Calculated properties

compound, symmetry, functional, magnetic moment [μB per atom]
monoclinic Nb₅Si₂, C2/m, r2SCAN, 0.00
triclinic CrMoO₅, P-1, r2SCAN+U, 0.00
orthorhombic LaVP₂, Pcca, r2SCAN+rVV10, 0.09
orthorhombic Sr₃VO₆, Cmc2₁, r2SCAN, 0.00